DFT results

manganese zinc fluoride (MnZnF₄) [Pnc2] | SOGGA11 (remark: not the ground state) | magnetic moment: 0.8 μB/atom
strontium lanthanum copper germanide (SrLaCu₂Ge₁₂) [I4/mmm] | PET-OMAD-S (machine-learned potential) | lowest zone-center optical phonon frequency (negative if imaginary): -49.47 cm^-1
TaRhCoCu [F-43m] | hybrid DFT (HSE06) | D(E) averaged from about 0.2 eV below to about 0.2 eV above E_F: 0.155 states/eV per atom | mean magnitude of the group velocity on the Fermi surface: 5.067 10⁵ m/s
C₁₀H₇N₃ [P1̄] | r2SCAN+D3(BJ) (remark: doubtful) | m_h* (harmonic average over directions): 9.137 m_e
HfMoSn2Se8 [C2/m], -2.25% biaxial strain in the (010) plane | r2SCAN-L | D(E) averaged from about 0.4 eV below to about 0.4 eV above E_F: 0.497 states/eV per atom | largest atomic spin magnetic moment: 0.020 μB
Ga₇InTe₂Se₆ [P3m1] | rev-vdW-DF2 | mean atomic volume: 27 Å^3/atom
yttrium carbide (Y₃C₂) [R3̄m] | DFT (PBEsol) | D(E) averaged from about 0.2 eV below to about 0.2 eV above E_F: 0.377 states/eV per atom
Ti₂HfS₂Se₄ [P3m1] | DFT (LDA) | D(E) averaged from about 0.2 eV below to about 0.2 eV above E_F: 0.213 states/eV per atom
Ba6Mg15Mn8 [Fm-3m] | DFT (PBE) | mean atomic volume: 27 Å^3/atom
V7W5 [Cmmm] | PET-OMat-S (machine-learned potential) | K_0: 219 GPa
sodium zinc tin selenide (Na₂ZnSnSe₄) [I4̄2m] | revTPSS | theoretical E_g: 1.6 eV
RaSnCl6 [R-3] | hybrid DFT (HSE06) | theoretical E_g (direct): 4.141 eV | m_h* (harmonic average over directions): 2.419 m_e
Mg2Ta2O7 [C2/m] | rev-vdW-DF2 | m_h* (harmonic average over directions): 1.587 m_e
Mn-Au-Al-In compound Mn₂Au₁₀AlIn [I4/mmm], antiferromagnetic order between adjacent (101) planes | DFT (PBEsol) | mass per unit volume: 14.53 g cm⁻³ | mean nearest-neighbour distance: 2.756 Å
Mg-Ir-Ga compound Mg₂Ir₂Ga₃ [C2/m], biaxially strained by +2.4% in the (001) plane | DFT (r2SCAN) | maximum distance from Mg to its first-shell neighbors: 3.413 Å | perpendicular strain ε_⊥ along the (001) normal: -2.365 %
cadmium mercury zinc telluride (Cd₂HgZnTe₄) [Cm] | DFT (r2SCAN) | mean atomic volume: 34 Å^3/atom
marcasite CoN₂ | DFT (PBEsol) | D(E) averaged from about 0.4 eV below to about 0.4 eV above E_F: 0.416 states/eV per atom | spin polarization near E_F: -11.71 % | largest atomic spin magnetic moment: 0.461 μB
Cd2Hg2Zn4SeS7 [Pm], +3% shear strain between [010] and [001] | hybrid DFT (HSE06) | theoretical E_g (direct): 1.725 eV
zirconium niobium aluminum carbide (Zr₃NbAl₂C₂) [P6̄m2] | MS0 | D(E) averaged from about 0.4 eV below to about 0.4 eV above E_F: 0.367 states/eV per atom
zirconium tantalum carbide (Zr₂Ta₂C₃) [C2/m] | vdW-DF-cx | D(E) averaged from about 0.2 eV below to about 0.2 eV above E_F: 0.292 states/eV per atom
Ir-Mn compound IrMn₈ [I4/mmm] | DFT (PBEsol) (remark: not the ground state; doubtful) | K_0: 319 GPa
barium tungsten oxide (Ba₆W₃O₁₄) [P3] | DFT (PBEsol) (remark: doubtful: it relaxed to a cell whose proportions differ from the given one's by over 8%) | mean atomic volume: 18 Å^3/atom
Zr₃SSe₂Te₃ [P3m1] | r2SCAN+rVV10 | formation energy from the elements: -1.4 eV/atom
V-Pd-Au compound VPd₆Au₂ [C2/m] | HSE12s | magnetic moment: 0.4 μB/atom